{"compound": "Lu1 O3 P1", "space_group": "R3̄c, #167", "method": "r2SCAN", "formation energy [eV/atom]": -2.19}
{"compound": "Al1 As2 Ga2 N1", "space_group": "I4̄m2, #119", "method": "PBE", "formation energy [eV/atom]": -0.17}
{"compound": "Ga3 Ti1", "space_group": "P4/mmm, #123", "method": "PBE", "formation energy [eV/atom]": -0.15}
{"compound": "Nb₂CAs MAX phase", "method": "PET-OMAD-S (machine-learned potential)", "formation energy [eV/atom]": -0.73}
{"compound": "Pd1 Ru3", "space_group": "Pm3̄m, #221", "method": "PBE", "formation energy [eV/atom]": 0.23}
{"compound": "B3 In1 P4", "space_group": "P4̄m2, #115", "method": "r2SCAN+D3(BJ)", "remark": "doubtful: it includes the strain energy of another functional's geometry", "formation energy [eV/atom]": -0.19}
{"compound": "C1 Nb1 W1", "space_group": "Pmn2₁, #31", "method": "r2SCAN", "formation energy [eV/atom]": -0.38}
{"compound": "Na2 O2 Pb1", "space_group": "I4/mmm, #139", "method": "PBEsol", "formation energy [eV/atom]": -0.98}
{"compound": "TaW2Nb", "space_group": "Pmmm", "method": "TPSS", "remark": "doubtful: it includes the strain energy of another functional's geometry", "formation energy [eV/atom]": -0.04}
{"compound": "AlVC2", "space_group": "R-3m", "method": "PBEsol", "formation energy [eV/atom]": -0.03}
{"compound": "As1 C1 Hf1 Zr1", "space_group": "P3m1, #156", "method": "r2SCAN", "formation energy [eV/atom]": -0.96}
{"compound": "Nb2 Ru3 Ti1", "space_group": "P3̄m1, #164", "method": "MACE-MPA-0 (machine-learned potential)", "formation energy [eV/atom]": -0.36}
{"compound": "B6Sb5As", "space_group": "Cm", "method": "PBEsol", "formation energy [eV/atom]": 0.32}
{"compound": "Mg1 Te4 Zn3", "space_group": "I4̄2m, #121", "method": "PET-MAD-S 1.6 (machine-learned potential)", "formation energy [eV/atom]": -0.71}
{"compound": "C4 Hf1 Ta3", "space_group": "Pm3̄m, #221", "method": "PBEsol", "formation energy [eV/atom]": -0.78}
{"compound": "ε-Ni₃N", "method": "PET-OMat-S (machine-learned potential)", "formation energy [eV/atom]": 0.01}
{"compound": "Se2 Ti1", "space_group": "I4₁/amd, #141", "method": "TPSS", "remark": "doubtful: it includes the strain energy of another functional's geometry", "formation energy [eV/atom]": -0.98}
{"compound": "Cd1 Pb1 Se2", "space_group": "P4̄m2, #115", "method": "PET-OMAD-S (machine-learned potential)", "formation energy [eV/atom]": -0.39}
{"compound": "TiMoCu2", "space_group": "P4mm", "method": "PBEsol", "formation energy [eV/atom]": 0.09}
{"compound": "C2 Ta1 Ti1", "space_group": "P4/mmm, #123", "method": "PBEsol", "formation energy [eV/atom]": -0.87}
{"compound": "Nb2 W3", "space_group": "I4/mmm, #139", "method": "SevenNet-0 (machine-learned potential)", "formation energy [eV/atom]": -0.09}
{"compound": "Ag1 Sn2", "space_group": "Fm3̄m, #225", "method": "MACE-MPA-0 (machine-learned potential)", "formation energy [eV/atom]": 0.02}
{"compound": "Cu3 Ga2", "space_group": "R3̄m, #166", "method": "MACE-MPA-0 (machine-learned potential)", "formation energy [eV/atom]": -0.01}
{"compound": "TaWSi4", "space_group": "P4/mmm", "method": "r2SCAN", "formation energy [eV/atom]": -0.35}